Simulation summary

When substitutional lithium on the palladium site in Pt5Pd in #123 (1 in 4) is calculated with HSE06 hybrid DFT, the N(E) within ~0.4 eV of EF is 1.036 states/eV per atom.
We ran r²SCAN+rVV10 on Ge6AsNO8F6 in #146 (remark: doubtful: the cell and its end members may not have kept one structure) and found that its ΔH_mix relative to Ge3NO4F3 (R3) and Ge3AsO4F3 (R3) is 4.860 meV per atom.
We ran HSE06 hybrid DFT on a (101) slab of Mg4Y5Zn in #123 (10.8 Å film) and found that its work function Φ is 3.19 eV.
We ran MS-PBEl on substitutional palladium on the iridium site in Cu3Au-type TaIr3 (1 in 24) (remark: doubtful: it includes the strain energy of another functional's geometry) and found that its substitutional energy is 0.53 eV.
We ran SevenNet-l3i5+D3(BJ) (machine-learned potential) on substitutional yttrium on the scandium site (site 3 of 3) in Sc5AlN6 in #164 (1 in 20) and found that its substitutional energy is 1.29 eV.
We ran r2SCAN meta-GGA on a (11-20) slab of BaScIrO6 in #149 (5.3 Å film) and found that its surface formation energy is 0.70 J/m2.
When substitutional phosphorus on the tellurium site in HgZn3S3Te in #156 (1 in 4) is calculated with HLE17 (remark: doubtful: the moment doesn't fit the electron count, so bands are partly filled on this k-mesh), the computed largest Eg near the Fermi energy is 0.611 eV and the computed highest occupied to lowest unoccupied eigenvalue gap is 0.000 eV.
When KTlI2 in #12 is calculated with DFT (PBEsol) (remark: doubtful: it relaxed to a cell whose proportions differ from the given one's by over 8%), the harmonic average of the effective mass of holes over crystal directions is 1.039 m_e, the modulus of rigidity (Hill average) is 6.34 GPa, the Young's modulus (Voigt–Reuss–Hill average) is 16.66 GPa, the Hill-averaged Poisson ratio is 0.313, the longitudinal sound velocity vl (polycrystalline) is 2.181 km/s and the aggregate shear-wave velocity VS is 1.139 km/s.
When a (100)-oriented slab of Fe4Pt2Pd2Ni (about 11 Å thick (on the ordered crystal's own axes), with Ag for the outermost Pd) is calculated with r2SCAN meta-GGA, the net magnetic moment μ is 1.60 μ_B/atom.
When NbMo3S3Se5 in #8 is calculated with HSE06 hybrid DFT, the N(E) within ~0.4 eV of EF is 0.242 states/eV per atom.
When a 2D form of Ga2TeSe in #186 (2 layers) is calculated with r2SCAN meta-GGA (remark: doubtful), the conduction band minimum below the vacuum level is 4.38 eV.
When a (010) slab of Zr2Ti3Si4 in #14 (10.2 Å film) is calculated with r2SCAN meta-GGA, the surface formation energy is 2.48 J/m2.